* Li₁₆Mn₇TiTe₈O₄₈ (space group R3): r2SCAN+U ρ_calc 5.12 g cm⁻³, energy relative to competing phases 67 meV per atom
* Y₄Ni₃Zn (space group Pmm2): r2SCAN ρ_calc 5.96 g cm⁻³, energy relative to competing phases 16 meV per atom, E_coh 4.35 eV atom⁻¹, Fermi-level density of states 0.68 per eV per atom
* Sr₃Bi₂Se₆ (space group C2/m): r2SCAN ρ_calc 5.72 g cm⁻³, energy relative to competing phases 35 meV per atom, E_coh 3.74 eV atom⁻¹
* Ti2ZnN (space group Cmcm): r2SCAN ρ_calc 5.77 g cm⁻³, energy relative to competing phases -8 meV per atom, E_coh 5.08 eV atom⁻¹, Fermi-level density of states 0.52 per eV per atom
* SrCd₂As₂ (space group P-3m1): r2SCAN+rVV10 ρ_calc 6.04 g cm⁻³, energy relative to competing phases -92 meV per atom, E_coh 2.93 eV atom⁻¹
* Bi₄As₂S₃ (space group P-3m1): rev-vdW-DF2 ρ_calc 7.51 g cm⁻³, energy relative to competing phases 50 meV per atom
* lautite (CuAsS): r2SCAN+rVV10 ρ_calc 4.97 g cm⁻³, energy relative to competing phases -10 meV per atom, E_coh 3.66 eV atom⁻¹, Fermi-level density of states 0.02 per eV per atom [observed: CuAsS (lautite, Pna21): density = 4.9 g/cm³]
* Sr₆Ga₃O (space group Cmc2₁): r2SCAN ρ_calc 3.57 g cm⁻³, energy relative to competing phases 112 meV per atom, E_coh 3.01 eV atom⁻¹, Fermi-level density of states 0.34 per eV per atom
* HfTe₄ (space group P4/mcc): r2SCAN ρ_calc 7.07 g cm⁻³, energy relative to competing phases 32 meV per atom, E_coh 3.67 eV atom⁻¹, Fermi-level density of states 0.15 per eV per atom
* MnRh2O4 (space group Fd-3m): r2SCAN+U ρ_calc 6.70 g cm⁻³, energy relative to competing phases -15 meV per atom
* AgTaWO₆ (space group R3): r2SCAN+rVV10 ρ_calc 8.24 g cm⁻³, energy relative to competing phases 28 meV per atom, E_coh 6.36 eV atom⁻¹
* VMoB₂ (space group Amm2): r2SCAN ρ_calc 7.25 g cm⁻³, energy relative to competing phases -10 meV per atom, E_coh 6.41 eV atom⁻¹, Fermi-level density of states 0.44 per eV per atom
* Nd₃AgSiS₇ (space group P6₃): r2SCAN+rVV10 ρ_calc 5.02 g cm⁻³, energy relative to competing phases -37 meV per atom
* Sr₃CaTi₄O₁₂ (space group C2): r2SCAN+rVV10 ρ_calc 4.89 g cm⁻³, energy relative to competing phases 11 meV per atom, E_coh 6.59 eV atom⁻¹
* BaNpO₄ (space group Pbcm): r2SCAN ρ_calc 7.62 g cm⁻³, energy relative to competing phases -70 meV per atom, E_coh 6.25 eV atom⁻¹
* SrCuSeF (space group P4/nmm): r2SCAN ρ_calc 5.70 g cm⁻³, energy relative to competing phases -14 meV per atom, E_coh 4.53 eV atom⁻¹